Calculated properties

Task: estimate the CCSD(T)//ωB97X-D3(BJ) result for the gas-phase dissociative ionization e⁻ + TaF2 → TaF + F⁺ + 2 e⁻ (remark: not checked against measurements; a ground state's spin is unsure; spin-contaminated).
Answer: thermodynamic threshold energy at 0 K 23.78 eV

Task: estimate the r²SCAN result for S on the W site at the (114)[1-10] symmetric tilt grain boundary in C11b WSi2 (one solute per 0.82 nm² of GB, occupying the W site that is most compressed) (remark: not checked against measurements).
Answer: ΔE_seg from a substitutional site in bulk WSi2 (negative = attractive) -0.37 eV

Q: What does transition-state theory on rev-vdW-DF2//r2SCAN+rVV10 give for the etch step *MoO2 + *O → MoO3(g) (the Mo is an adatom, and takes O from the terrace) on O-covered Mo(110) (0.9 O atoms per nm² on the terrace) (1.12 nm² surface cell) (remark: not checked against measurements; its electronic state is in doubt; the products lie above the transition state)?
A: The log10[k(25 °C)/s⁻¹] for crossing the barrier is -3.7, the log10[k(250 °C)/s⁻¹] for crossing the barrier is 3.6 and the log10[k(600 °C)/s⁻¹] for crossing the barrier is 7.5.

Task: estimate the LAK on r2SCAN geometries result for an O atom (bonded to 2 In and 1 Ga; 3.74 Å from the defect) at interstitial H (charge -1; as a hydroxyl; nearest metals In at 2.4 Å, In at 2.5 Å, Zn at 2.6 Å, Zn at 2.8 Å and Ga at 3.1 Å) in a-InGaZnO4 (low density, 5.24 g/cc) (remark: such values missed their lab check; a learned potential made the glass; metals trap two of the electrons, and in HSE06 such forms are almost never as stable as charge +1; includes a lasting rearrangement of the glass).
Answer: electric quadrupole coupling constant C_Q of the O-17 nucleus 5.39 MHz

Task: estimate the B2GP-PLYP-D3(BJ)//ωB97X-D3(BJ) result for the electron-induced loss of a singly charged fluorine cation from gas-phase TaO2F leaving neutral TaO2 and 2 free electrons (remark: not checked against measurements).
Answer: thermodynamic threshold energy at 0 K 23.29 eV

Task: estimate the ωB97M-V//ωB97X-D3(BJ) result for the gas-phase ligand exchange RhCl3 + Al(C2H5)3 → Rh(C2H5)Cl2 + Al(C2H5)2Cl (remark: not checked against measurements; a ground state's spin is unsure).
Answer: heat of reaction ΔH at 298 K -204.0 kJ mol⁻¹, Gibbs free energy of the products relative to the reactants at 100 °C and 1 bar -202.7 kJ mol⁻¹, Gibbs free energy of the products relative to the reactants at 200 °C and 1 bar -203.2 kJ mol⁻¹, Gibbs free energy of the products relative to the reactants at 300 °C and 1 bar -203.8 kJ mol⁻¹ and Gibbs free energy of the products relative to the reactants at 400 °C and 1 bar -204.5 kJ mol⁻¹

Task: estimate the r²SCAN result for the coincidence interface of W(001) with TiN(001) (matched at 8:9 surface cells, rotated by 45°, TiN strained by -0.2% and -0.2%) (remark: this method missed its lab check; an idealized interface; a lower structure may exist).
Answer: thermodynamic work of adhesion 2.47 J/m² and work of separation, with each side retaining its own interfacial atoms 2.54 J/m²

Task: estimate the r2SCAN+rVV10 result for the reaction Zn* + 2 Cl* + CH4(g) → Zn vacancy + ZnCl(CH3)(g) + HCl(g) at a top Zn atom (originally bonded to 4 Cl) on δ-phase ZnCl2(100) (1.82 nm² surface cell) (remark: this method missed its lab check on which materials etch).
Answer: energy change of the overall reaction per etched atom 3.96 eV

Q: What does optB88-vdW//r2SCAN+rVV10 give for tetrakis(tert-butoxo)hafnium adsorbed on a full inhibitor layer of butanethiol (bound by BuSH + OH* → C4H9S* + H2O; 3.3 per nm²) on amorphous HfO2 with 6.7 OH/nm² (1.19 nm² supercell) (remark: not checked against measurements; crowded by its periodic images; one patch of a glass that a learned potential made)?
A: The molecular adsorption energy (negative if bound) is -1.52 eV.

Task: estimate the PBEsol ΔSCF on r2SCAN+rVV10 geometries result for a Hf atom (in C10H12HfLaO3; bonded to 3 O, and to 2 O of the surface) of the adsorbed product of the step Hf-O-H* + LaCp3 → Hf-O-La(C5H5)2* + CpH (earlier: HfCl4 binds at O-H and loses Cl as HCl, then H2O replaces the grafted group's Cl with OH, releasing HCl (three times)) on α-cristobalite SiO2(101) with 4.9 Q³ silanols/nm² (adsorption density 0.61 nm⁻²) (remark: its lab check passed, but had no case like this; its calibration, in a metal, may not carry over; the product may have lower forms; less sure, as electrons probably drifted into a level that the hole pulls down; less sure for a transition metal in a compound).
Answer: binding energy Eb of the hafnium 4f7/2 level with respect to the vacuum level of the surface without adsorbates (calibrated to one measured line) 22.15 eV

Task: estimate the PBEsol + Boltzmann transport result for L12 Al3Lu(111) with one adsorbed Cl atom per cell (120 Å² surface cell) (remark: the same calculation in r2SCAN missed its lab check on pure metals).
Answer: diffuse scattering fraction 1 - p (0 for specular scattering) 0.644, one surface's contribution to (ρ − ρ0)d in a thick film 13.64 μΩ cm nm, σ_diff per defect 2.5 Å² and Δ(ρd) at 1 defect/nm², relative to the clean surface 0.53 μΩ cm nm

Task: estimate the r²SCAN result for the vacancy–zirconium complex (V_Al–Zr_Al) in AlN (ground-state structure at each charge state q) (remark: not checked against measurements).
Answer: charge-state transition level (1−/0) referenced to the VBM 1.44 eV, dε(0/-1)/dP, referenced to the VBM -1 meV/GPa and pressure derivative of the (0/-1) level depth below the conduction-band minimum 43 meV/GPa

Q: What does r²SCAN give for an O atom (bonded to 2 In and 1 Ga; 3.64 Å from the defect) at interstitial H (charge -1; as H on metal; nearest metals In at 1.9 Å, In at 2.0 Å, In at 3.2 Å, In at 3.4 Å and In at 3.5 Å) in amorphous In-Ga mixed oxide with a molar In-to-Ga ratio of 3:1 (remark: not checked against measurements; a learned potential made the glass; usually not the lowest form at this charge; without the cell's charged background, about 0.2 eV higher per unit of positive charge; with the core hole its sign may differ)?
A: The initial-state O 1s core-level binding energy shift relative to the O average in the defect-free film is 0.04 eV and the O 1s BE shift (initial state only, same atom, defective minus pristine) is -0.17 eV.

Task: estimate the CCSD(T)//ωB97X-D3(BJ) result for the gas-phase dissociative electron attachment e⁻ + Si(CF3)F → SiF⁻ + CF3 (remark: not checked against measurements).
Answer: thermodynamic threshold energy at 0 K 2.20 eV

Task: estimate the r²SCAN result for an In atom (neighbours O at 2.10, 2.17, 2.21, 2.23, 2.28 and 2.31 Å; H at 2.30 Å; nearest metal Zn at 3.03 Å; 2.3 Å from the defect) at interstitial H (charge 0; as H on metal; nearest metals Zn at 1.7 Å, Zn at 1.8 Å, In at 2.3 Å, In at 2.7 Å and Zn at 3.5 Å) in amorphous In-Zn mixed oxide with a molar In-to-Zn ratio of 1:2 (remark: a learned potential made the glass; this form is never the stable one in HSE06).
Answer: s-orbital spin population in the atom's PAW sphere -0.003 electrons, p-orbital spin population in the atom's PAW sphere -0.002 electrons and d-projected spin population within the atomic PAW sphere 0.002 electrons

Q: What does HSE06-D3(BJ)//r2SCAN+rVV10 with a ωB97M-V cluster correction give for the reaction H2S(g) → SH* + H* (dissociative adsorption) at two bonded surface atoms (bare Ge and bare Ge) on Ge(110) surface with all other surface sites capped by H (1.36 nm² surface cell) (remark: r2SCAN+rVV10 missed its lab check on barriers)?
A: The Ea (relative to the adsorbed state) is 0.72 eV, the relative energy of the transition state (zero = separated reactants) is -0.05 eV and the reverse barrier height Eb,rev is 1.88 eV.

Task: estimate the r2SCAN+rVV10 result for a (001) slab in vacuum with 6 cation layers cleaved from bulk θ-Al2O3 (space group C2/m) (indexed on a 11.8 × 2.9 × 5.6 Å cell, 2×1 cell, with 1 × (O added as a peroxide) on each face per 34 Å² cell) (remark: not checked against measurements).
Answer: average bond length d_avg in cation layer 1 from the surface (mean of both sides of the slab) 1.874 Å, average bond length d_avg in cation layer 2 from the surface (mean of both sides of the slab) 1.850 Å and average bond length d_avg in cation layer 3 from the surface (mean of both sides of the slab) 1.849 Å

Task: estimate the RPBE on rescaled r2SCAN geometries result for an unsupported (111) film with a thickness of 0.54 nm, made of RhSi [P213] (thickness: 8 atomic layers, surfaces: nonequivalent, top termination: Rh, cut 0.81 Å above the next Si layer) (remark: not checked against measurements).
Answer: energy per atom relative to the bulk crystal at 0 K 0.490 eV/atom and effective surface energy γ_eff at 0 K (excess energy per nominal area) 1.61 J/m²

Q: What does r2SCAN+rVV10 give for the reaction Zn(CH3)2(g) → ZnCH3* + CH3* (dissociative adsorption) at the two atoms of one dimer (bare As and bare As) on bare GaAs (001) slab with a c(4×4)β surface reconstruction (for the centre dimer of a block in a cell of 1.28 nm²) (remark: other bonds change too)?
A: The interatomic distance of the newly created Zn-As bond in the reaction product is 2.60 Å and the interatomic distance of the newly created C-As bond in the reaction product is 1.96 Å.

Task: estimate the PBEsol (partly with r2SCAN force constants) + T-matrix and Boltzmann transport result for a substitutional niobium impurity (Nb_C) in diamond (C) (charge state +1, off-center Nb, free-carrier scattering neglected, defect concentration 1×10²⁰ cm⁻³) (remark: the same calculation in r2SCAN missed its lab check on dopants that give free carriers; from a small supercell, whose images affect the defect strongly).
Answer: lattice thermal conductivity at 300 K with defect scattering from the mass difference only 561 W/m·K and lattice thermal conductivity κL at 300 K including only the force-constant perturbation of the defect 757 W/m·K

Task: estimate the RPBE//r2SCAN+rVV10 result for the reaction HBr(g) → Br(surface) + 1/2 H2(g) on Br adsorbed on clean Cu(100), coverage 15.8 nm⁻² (1.01 nm² surface cell) (remark: r2SCAN+rVV10 missed its lab check; a rebuilt layer, which a real surface needn't reach).
Answer: cumulative average reaction energy up to this coverage, starting from zero -0.31 eV

Q: What does RPBE//rev-vdW-DF2 give for adsorbed cyclo-CH(O)CH2CH2CHCHCH on the (111) surface of rhodium (remark: the same calculation in rev-vdW-DF2 missed its lab check)?
A: The formation energy E_f with respect to gaseous H2O, CH4 and H2 is 7.57 eV.

Task: estimate the HSE result for an oxygen divacancy (V_O–V_O) in sinoite (N2OSi2) (charge +1, spin 1/2, about Cs symmetry, nucleus: Si with 1 O at 1.63 Å and 3 N at 1.71 to 1.76 Å, 2.94 Å from the atom with the most spin, mean of 2 alike) (remark: this charge is never the stable one; the isotropic part lacks core polarization).
Answer: ²⁹Si A-tensor principal component of least magnitude -3.96 MHz, ²⁹Si principal hyperfine coupling constant (intermediate in magnitude) -4.31 MHz and largest-magnitude principal component of A(²⁹Si) -5.99 MHz

Q: What does ωB97M-V/C-PCM//B3LYP-D4 give for the aqueous cleavage of the Si-O bond of Si(OH)3-OAs(OH)2 (a cluster model of arsenic-doped oxide) by HF with H3O⁺ (extra explicit H2O: 3, etchant: 1 mol/L, preassociated, mechanism: associative) (remark: this method missed its lab check; the change with temperature is unreliable)?
A: The log10 k (Eyring, per bond, k in s⁻¹, 80 °C, 1 M preassociated etchant) is 3.6.